the study of doping limits (r²SCAN+rVV10, against HSE06's band edges) run on ordered Ba0.5Ca0.5Te (R-3m) finished: VBM-referenced Fermi energy at the hole-doping limit = -0.46 eV, n-type pinning energy below the CBM = -1.25 eV, doping limit (lesser of n-type and p-type) = -1.25 eV
the study of doping limits (r²SCAN, against HSE06's band edges) run on GaGeO3 (P2_1/c) finished: VBM-referenced Fermi energy at the hole-doping limit = 1.52 eV
the study of doping limits (r²SCAN, against HSE06's band edges) run on kesterite Cu2ZnSiTe4 finished: VBM-referenced Fermi energy at the hole-doping limit = -0.09 eV, n-type pinning energy below the CBM = 0.82 eV, doping limit (lesser of n-type and p-type) = -0.09 eV
the study of doping limits (r²SCAN, against HSE06's band edges) run on AlSiCN (Pmn2_1) finished: VBM-referenced Fermi energy at the hole-doping limit = 0.62 eV, n-type pinning energy below the CBM = 0.44 eV
the study of doping limits (r²SCAN+rVV10, against HSE06's band edges) run on ordered InAs0.75P0.25 (Pmm2) finished: VBM-referenced Fermi energy at the hole-doping limit = -0.52 eV, n-type pinning energy below the CBM = -1.06 eV